Calculated properties

formula	case	theory	remark	change in vacuum level on surface modification, aligned to the potential in the slab interior [eV]
hydroxylated low-quartz SiO2(0001) with 9.7 × 10^14 cm⁻² geminal silanols, after adsorbing 1.4 × 10^14 cm⁻² HF	surface area of 1.44 nm² per cell	HSE06//r²SCAN+rVV10	-	-0.34
initially adsorbate-free β-Ga2O3(010) surface in a rearranged configuration, with O atoms replaced at an areal density of 2.9 nm⁻², each by 2 Cl	surface area of 1.37 nm² per cell	r²SCAN+rVV10	a rebuilt layer, which a real surface needn't reach	-0.29
initially bare Ge(100), with buckled dimers (p(2×2)), after adsorbing 9.4 H per nm²	1.28 nm² cell	r²SCAN+rVV10	a rebuilt layer, which a real surface needn't reach; this method missed its lab check on level shifts	-0.20
Si(100)-(2×1), with one H on each dimer atom, after adsorbing 5.1 HCl per nm²	1.18 nm² cell	r²SCAN+rVV10	a rebuilt layer, which a real surface needn't reach; this method missed its lab check on level shifts	0.56
amorphous Al2O3 with F (rearranged, 5.4 HF adsorbed per nm²)	surface area of 1.11 nm² per cell	rev-vdW-DF2//r²SCAN+rVV10	a rebuilt layer, which a real surface needn't reach; one patch of a glass that a learned potential made	-0.82
aminated m-HfO2(001) (initially 3.8 μ-NH2 nm⁻² and 3.8 μ-OH nm⁻²) at an adsorbed HCl coverage of 7.6 nm⁻²	surface area of 1.05 nm² per cell	rev-vdW-DF2//r²SCAN+rVV10	a rebuilt layer, which a real surface needn't reach; the starting surface has a lower form	0.47
H/diamond(100), coverage 19.8 H nm⁻², adsorbed on the clean 2×1 reconstruction with symmetric dimers	surface area of 1.01 nm² per cell	RPBE//r²SCAN+rVV10	a rebuilt layer, which a real surface needn't reach; r2SCAN+rVV10 missed its lab check on level shifts; r2SCAN+rVV10's magnetism here may be an artefact	-2.72
HF-adsorbed anatase TiO2(101) (0.9 HF/nm², initially bare)	surface area of 1.16 nm² per cell	r²SCAN+rVV10	-	0.10